Simulation summary

HSE06 at r2SCAN's lattice run on silicon-I, F-Ga pair (Fᵢ–Ga_{Si}), charge 0, C1 symmetry, local vibrational mode: the only one, mainly a stretch of Si-F finished: vibrational wavenumber in the harmonic approximation using a cell with 64 sites and a single k point = 748 cm^-1